freestanding (001)-oriented monoclinic ZrO$_{2}$ (P21/c) thin film with a thickness of 6 cation layers, 2×1 in-plane supercell, bare slab, 2 Al replacing Zr plus 1 O vacancy in a 54 Å² cell, dopants in the topmost cation layer | r²SCAN+rVV10 (remark: not checked against measurements) | solution energy (taking up corundum and giving off monoclinic ZrO2) 0.280 eV per Al | change on doping in the vacuum-level step (face near the dopants minus far face) 0.03 eV